Computed values

crystal & symmetry & case & functional & remark & ⁶⁹Ga quadrupole coupling constant [MHz] & local spin population from Voronoi analysis [electrons] \\
\hline
wurtzite GaN & P63mc & P on N's site next to interstitial F, charge 0, spin 1/2, about Cs symmetry, nucleus: Ga with 3 N at 1.91 to 1.93 Å and 1 P at 2.27 Å, 2.27 Å from the atom with the most spin & PBEsol on HSE06 geometries & this charge is never the stable one & 31.0 & 0.110 \\